First-principles data

Rh$_5$Cu(110) in P4/mmm, 5.7 Å film | HSE06 | calculated bandgap 0.0 eV
ScAgTe$_2$ in P-42$_1$m, neutral Va$_{Te}$ center, 32-atom cell, from the pure elements | PBEsol | E$_f$ 2.5 eV
AuCoF$_6$, Ni$_{Co}$ center in a sheet, 1 in 4 | r2SCAN | VBM depth below vacuum 8.7 eV
MgFeSn2O6 in R3, neutral Sn vacancy (site 1 of 2), 40-atom cell, from the pure elements | r2SCAN (remark: doubtful: the reference from which the result counts may be unsound) | E$_f$ 0.4 eV
GeSi$_3$C$_3$Sn in P3m1, neutral Si$_{Ge}$ center (site 1 of 2), 48-atom cell | r2SCAN | density of states within about 0.4 eV of the Fermi energy 0.115 states/eV per atom
NiAl$_4$ in I4/mmm | HSE06 (remark: doubtful: it includes the strain energy of another functional's geometry) | heat of formation -0.3 eV atom⁻¹
Cs2PdTeSe in Pmc21 | HSE06 | calculated bandgap 1.9 eV
TiNb$_4$C$_4$ in I4/m, neutral Va$_{Ti}$ center, 36-atom cell, from the pure elements | r2SCAN | E$_f$ 3.7 eV
Al5N4As in Cm, Sn substituting for Al (next to 4 N), 1 in 15 | PBEsol | substitutional energy 4.1 eV
SrZn$_2$As$_2$(100) in I4/mmm, 8.0 Å film | r2SCAN | surface energy σ 0.8 J/m^2
r-boron nitride in R3m, O$_{N}$ center, 1 in 32 | r2SCAN+rVV10 | lattice parameter along the a axis 2.501 Å | length of lattice vector c 9.628 Å | average distance from the dopant site to its 3 nearest neighbors 1.492 Å | ΔV/V (per-atom volumes) -1.323 %
Ba$_2$ScAgO$_4$ in P4/mmm | HSE06 | calculated widest band gap in the vicinity of the Fermi level 3.179 eV | calculated highest occupied to lowest unoccupied eigenvalue gap 3.179 eV
MoSeTe, Bi$_{Te}$ center in a sheet, 1 in 12 | HSEsol | electron affinity (EA) 4.8 eV
RbTlS in C2/m, (110) surface, 16.8 Å film | HSE06 | calculated bandgap 2.0 eV
Hf$_5$NbPd$_4$Al$_6$ in Amm2 | mBEEF | density of states within about 0.4 eV of the Fermi energy 0.553 states/eV per atom
SrMg$_2$Ag$_4$ in I4/mmm | r2SCAN+D4 | calculated bandgap 0.0 eV
GaSiTe$_4$ in I-4, I$_{Te}$ center, 1 in 20 | optB88-vdW | density of states within about 0.4 eV of the Fermi energy 0.608 states/eV per atom
ordered PbCdS$_{0.5}$Se$_{1.5}$ in P1, neutral Va$_{Se}$ center (site 1 of 3), 32-atom cell | r2SCAN | calculated widest band gap in the vicinity of the Fermi level 1.208 eV | calculated highest occupied to lowest unoccupied eigenvalue gap 1.208 eV
Ir$_4$Al$_2$InSn$_3$ in Pm | PBEsol | heat of formation -0.4 eV atom⁻¹
Nb$_2$Te$_3$(110) in P2$_1$/m, 9.5 Å film | PBEsol | electron affinity (EA) 3.7 eV
lanthanum zirconium oxide pyrochlore, Lu$_{Zr}$ center, 1 in 8 | r2SCAN+D3(BJ)-ATM | M$_{tot}$ per cell 1 Bohr magnetons | maximum site-projected spin moment 0.109 Bohr magnetons
TaNb$_2$Mo$_3$(101) in P4/mmm, 9.1 Å film | r2SCAN+SOC (remark: doubtful: it includes the strain energy of another functional's geometry) | surface energy σ 3.2 J/m^2
PdAgSn$_4$ in P4/mmm, In$_{Sn}$ center, 1 in 16 | r2SCAN (remark: doubtful) | substitutional energy -0.4 eV
Pd5Se in P-1 | PBEsol | density of states within about 0.4 eV of the Fermi energy 0.740 states/eV per atom | isotropic shear modulus μ (Hill approximation) 43.19 GPa | Young's modulus E in the Hill approximation 119.8 GPa | Poisson's ratio from the Hill-averaged bulk and shear moduli 0.387 | longitudinal sound velocity v$_l$ (polycrystalline) 4.556 km s⁻¹ | polycrystalline shear wave velocity 1.953 km s⁻¹